First-principles data

PBEsol+DMFT predicts that Al1 Fe2 Ir2 Sn1 Ti2 in P-4m2 (under uniaxial strain of -2% in the [110] direction) has a largest paramagnetic-state d-shell local moment at long times of 0.676 μB, a largest instantaneous d-shell magnetic moment of 1.783 μB and a QP mass enhancement of 2.033.